Calculated properties

NH3* + F* → NH2* + HF* on IrAl(110) (Al/Ir termination) by harmonic transition-state theory on rev-vdW-DF2 (remark: this method missed its lab check on barriers) → log10 of the backward rate constant in s⁻¹ (300 °C, per site at unit coverages) 9.8